{"compound": "gamma-TeO2", "space_group": "P212121, no. 19", "system": "under uniaxial strain of -3.6% in the [100] direction", "method": "r2SCAN", "ΔE vs. the undeformed cell [meV atom⁻¹]": 4.010, "σ_uniaxial (tensile > 0) [GPa]": -2.340}
{"compound": "ordered In0.5Ga0.5Sb", "space_group": "P-4m2, no. 115", "system": "+1.8% [110]/[001] shear strain", "method": "SOGGA", "ΔE vs. the undeformed cell [meV atom⁻¹]": 0.877, "shear stress component [GPa]": 0.513}
{"compound": "InAl2N3", "space_group": "Imm2, no. 44", "system": "(001)-plane biaxial strain: +2.4%", "method": "r2SCAN", "ΔE vs. the undeformed cell [meV atom⁻¹]": 9.652, "average in-plane stress (tensile positive) [GPa]": 5.365}
{"compound": "BaSrCuAs2", "space_group": "Cmc21, no. 36", "system": "+3% [001]/[010] shear strain", "method": "PET-MAD-S 1.6 (machine-learned potential)", "remark": "doubtful: it relaxed to a cell whose proportions differ from the given one's by over 8%", "ΔE vs. the undeformed cell [meV atom⁻¹]": -0.508, "shear stress component [GPa]": 0.276}
{"compound": "CaC2N2Se2", "space_group": "C2/c, no. 15", "system": "+3.6% uniaxial deformation along [010], cell otherwise fixed", "method": "PBEsol", "ΔE vs. the undeformed cell [meV atom⁻¹]": 3.965, "σ_uniaxial (tensile > 0) [GPa]": 1.841}
{"compound": "Mg8SeSTe6", "space_group": "Pm, no. 6", "system": "under uniaxial strain of -1% in the [010] direction", "method": "PBEsol", "ΔE vs. the undeformed cell [meV atom⁻¹]": 0.337, "σ_uniaxial (tensile > 0) [GPa]": -0.352}
{"compound": "BaY2O4", "space_group": "Fd-3m, no. 227", "system": "+2.25% biaxial strain in (110), no Poisson relaxation", "method": "PET-OMAD-S (machine-learned potential)", "ΔE vs. the undeformed cell [meV atom⁻¹]": 11.83, "average in-plane stress (tensile positive) [GPa]": 4.888}
{"compound": "β-MoB", "space_group": "Cmcm, no. 63", "system": "(100)-plane biaxial strain: +1.2%", "method": "MACE-MPA-0 (machine-learned potential)", "ΔE vs. the undeformed cell [meV atom⁻¹]": 5.356, "average in-plane stress (tensile positive) [GPa]": 6.864}
{"compound": "ScInW2N6", "space_group": "Pm, no. 6", "system": "(100)-plane biaxial strain: -3%", "method": "LDA", "ΔE vs. the undeformed cell [meV atom⁻¹]": 16.97, "average in-plane stress (tensile positive) [GPa]": -6.335}
{"compound": "Ba4SrAu2S7O", "space_group": "Cm", "system": "+1.5% biaxial strain in the (100) plane", "method": "r2SCAN", "ΔE vs. the undeformed cell [meV atom⁻¹]": 1.713, "average in-plane stress (tensile positive) [GPa]": 0.666}
{"compound": "ordered Mg0.5Zn0.5Te", "space_group": "Pmc21, no. 26", "system": "(100)-plane biaxial strain: +2.4%", "method": "CHGNet 0.3.0 (machine-learned potential)", "ΔE vs. the undeformed cell [meV atom⁻¹]": 4.929, "average in-plane stress (tensile positive) [GPa]": 1.001}
{"compound": "Ge3Si", "space_group": "P-4m2", "system": "+1.5% uniaxial strain along [001]", "method": "r2SCAN", "ΔE vs. the undeformed cell [meV atom⁻¹]": 1.689, "σ_uniaxial (tensile > 0) [GPa]": 1.783}
{"compound": "B19 TiPt", "system": "(001)-plane biaxial strain: -1%", "method": "MACE-MPA-0 (machine-learned potential)", "ΔE vs. the undeformed cell [meV atom⁻¹]": 3.096, "average in-plane stress (tensile positive) [GPa]": -3.232}
{"compound": "wurtzite ZnTe", "space_group": "P63mc, no. 186", "system": "(10-10)-plane biaxial strain: +0.75%", "method": "r2SCAN", "ΔE vs. the undeformed cell [meV atom⁻¹]": 0.956, "average in-plane stress (tensile positive) [GPa]": 0.709}
{"compound": "ordered Hg0.25Mg0.75Te", "space_group": "Amm2, no. 38", "system": "under uniaxial strain of +2% in the [001] direction", "method": "r2SCAN", "ΔE vs. the undeformed cell [meV atom⁻¹]": 0.976, "σ_uniaxial (tensile > 0) [GPa]": 0.473}
{"compound": "Li2MgBr4", "space_group": "Cmmm", "system": "+2.25% shear strain between [100] and [001]", "method": "PBEsol", "ΔE vs. the undeformed cell [meV atom⁻¹]": 0.421, "shear stress component [GPa]": 0.260}
{"compound": "Mg5S3Se2", "space_group": "Cm", "system": "+2.4% biaxial strain in the (001) plane", "method": "PBEsol", "ΔE vs. the undeformed cell [meV atom⁻¹]": 4.871, "average in-plane stress (tensile positive) [GPa]": 1.330}
{"compound": "β-InSe", "system": "under uniaxial strain of +2% in the [1-100] direction", "method": "LDA", "ΔE vs. the undeformed cell [meV atom⁻¹]": 1.823, "σ_uniaxial (tensile > 0) [GPa]": 1.191}
{"compound": "Mg2Zn2STe3", "space_group": "Pmm2, no. 25", "system": "under uniaxial strain of +2% in the [100] direction", "method": "PBEsol+U", "ΔE vs. the undeformed cell [meV atom⁻¹]": 1.625, "σ_uniaxial (tensile > 0) [GPa]": 0.984}
{"compound": "MgZn2O3", "space_group": "P3m1, no. 156", "system": "(0001)-plane biaxial strain: +1.5%", "method": "PET-OMat-S+D3(BJ) (machine-learned potential)", "ΔE vs. the undeformed cell [meV atom⁻¹]": 4.031, "average in-plane stress (tensile positive) [GPa]": 3.539}
{"compound": "Sc2CS", "space_group": "R3m, no. 160", "system": "+2% biaxial strain in (0001), no Poisson relaxation", "method": "PBEsol", "ΔE vs. the undeformed cell [meV atom⁻¹]": 11.17, "average in-plane stress (tensile positive) [GPa]": 6.103}
{"compound": "ordered Sn0.25Si0.125Ge0.625", "space_group": "Cm, no. 8", "system": "(001)-plane biaxial strain: +2%", "method": "HSE06", "ΔE vs. the undeformed cell [meV atom⁻¹]": 9.266, "average in-plane stress (tensile positive) [GPa]": 2.933}
{"compound": "cooperite (PtS)", "system": "under uniaxial strain of -1% in the [100] direction", "method": "CHGNet 0.3.0 (machine-learned potential)", "ΔE vs. the undeformed cell [meV atom⁻¹]": 0.136, "σ_uniaxial (tensile > 0) [GPa]": -0.176}
{"compound": "ScInS2", "space_group": "P63/mmc", "system": "-4.5% biaxial strain in the (0001) plane", "method": "PBEsol", "ΔE vs. the undeformed cell [meV atom⁻¹]": 33.54, "average in-plane stress (tensile positive) [GPa]": -5.953}
{"compound": "ordered Si0.5Ge0.5", "space_group": "P3m1, no. 156", "system": "(0001)-plane biaxial strain: +3%", "method": "PBEsol", "ΔE vs. the undeformed cell [meV atom⁻¹]": 22.15, "average in-plane stress (tensile positive) [GPa]": 5.147}
{"compound": "bct Si", "space_group": "I4/mmm, no. 139", "system": "under uniaxial strain of +0.75% in the [001] direction", "method": "PBEsol", "ΔE vs. the undeformed cell [meV atom⁻¹]": 0.607, "σ_uniaxial (tensile > 0) [GPa]": 1.222}
{"compound": "CsZnTlF4", "space_group": "I4mm", "system": "+1% uniaxial strain along [001]", "method": "SevenNet-0 (machine-learned potential)", "ΔE vs. the undeformed cell [meV atom⁻¹]": 0.144, "σ_uniaxial (tensile > 0) [GPa]": 0.240}
{"compound": "MgWS4", "space_group": "P2/c", "system": "-3% biaxial strain in the (100) plane", "method": "r2SCAN", "ΔE vs. the undeformed cell [meV atom⁻¹]": 14.18, "average in-plane stress (tensile positive) [GPa]": -3.721}
{"compound": "Ti6Ga2C", "space_group": "P4/mmm, no. 123", "system": "under uniaxial strain of -2% in the [001] direction", "method": "PET-MAD-S 1.6 (machine-learned potential)", "ΔE vs. the undeformed cell [meV atom⁻¹]": 1.933, "σ_uniaxial (tensile > 0) [GPa]": -2.112}
{"compound": "C16 Zr2Ni", "space_group": "I4/mcm, no. 140", "system": "under uniaxial strain of +0.75% in the [110] direction", "method": "PET-OMat-S (machine-learned potential)", "ΔE vs. the undeformed cell [meV atom⁻¹]": 0.058, "σ_uniaxial (tensile > 0) [GPa]": 0.126}
{"compound": "W3MoS4O4", "space_group": "Pm, no. 6", "system": "under uniaxial strain of -2% in the [100] direction", "method": "rVV10", "ΔE vs. the undeformed cell [meV atom⁻¹]": 5.705, "σ_uniaxial (tensile > 0) [GPa]": -6.097}
{"compound": "delafossite ScCuO2", "space_group": "R-3m, no. 166", "system": "under uniaxial strain of -0.8% in the [1-100] direction", "method": "PBEsol", "ΔE vs. the undeformed cell [meV atom⁻¹]": 0.451, "σ_uniaxial (tensile > 0) [GPa]": -1.440}